Sr3CaO4 (Pm-3m)
functional: PET-OMAD-S (machine-learned potential)
mean atomic volume: 16 Å^3/atom

WSi (Pm-3m)
functional: optB88-vdW
mean atomic volume: 14 Å^3/atom